First-principles data

[r²SCAN] Y3Pd12Bi in P4/mmm: product of resistivity and electron mean free path along the least favourable axis = 31.8 ×10⁻¹⁶ Ω m²
[r²SCAN] HfNiAs in P-6m2: product of resistivity and electron mean free path along the least favourable axis = 13.9 ×10⁻¹⁶ Ω m²
[r²SCAN] Zr2NbB6 in P6/mmm: product of resistivity and electron mean free path along the least favourable axis = 10.3 ×10⁻¹⁶ Ω m²
[r²SCAN] Ba3InAlGe2 in Imm2: product of resistivity and electron mean free path along the least favourable axis = 456 ×10⁻¹⁶ Ω m²
[r²SCAN] Y3Pt4Ga2 in C2/m: product of resistivity and electron mean free path along the least favourable axis = 29.4 ×10⁻¹⁶ Ω m²
[r²SCAN] CaPdGa in P-62m: product of resistivity and electron mean free path along the least favourable axis = 13.7 ×10⁻¹⁶ Ω m²
[r²SCAN] TaFe4Al3 in P4/mmm: product of resistivity and electron mean free path along the least favourable axis = 40.8 ×10⁻¹⁶ Ω m²
[r²SCAN] ScHfAg2Sn2 in P3m1: product of resistivity and electron mean free path along the least favourable axis = 26.9 ×10⁻¹⁶ Ω m²
[r²SCAN] Ta6Mo5Cr in Immm: product of resistivity and electron mean free path along the least favourable axis = 14.2 ×10⁻¹⁶ Ω m²
[r²SCAN] La8PtGa2 in C2/m: product of resistivity and electron mean free path along the least favourable axis = 43.4 ×10⁻¹⁶ Ω m²
[r²SCAN] NiPdSe2 in P-1: product of resistivity and electron mean free path along the least favourable axis = 885 ×10⁻¹⁶ Ω m²
[r²SCAN] Ca2Pd4BiSb3 in P-4m2: product of resistivity and electron mean free path along the least favourable axis = 24.9 ×10⁻¹⁶ Ω m²
[r²SCAN] Sc2Nb4Si3C3 in C2/c: product of resistivity and electron mean free path along the least favourable axis = 28.0 ×10⁻¹⁶ Ω m²
[r²SCAN] Sc5Rh3 in P63/mcm: product of resistivity and electron mean free path along the least favourable axis = 25.3 ×10⁻¹⁶ Ω m²
[r²SCAN] Ca4Ag2Ga in R-3m: product of resistivity and electron mean free path along the least favourable axis = 26.8 ×10⁻¹⁶ Ω m²
[r²SCAN] Pd6AuIn in P-6m2: product of resistivity and electron mean free path along the least favourable axis = 11.2 ×10⁻¹⁶ Ω m²